Simulation summary

- CH2CH2I adsorbed on Ir(111) precovered with 1.9 hfac per nm², 1.61 nm² cell, hfac: hexafluoroacetylacetonate: rev-vdW-DF2 d$_{min}$(C–Ir), adsorbate C to surface Ir 2.15 Å, d$_{min}$(I–Ir), adsorbate I to surface Ir 2.70 Å, maximum C-H bond length within the adsorbate 1.11 Å, intra-adsorbate C–C bond length 1.48 Å, d(C–I) in the adsorbate 2.28 Å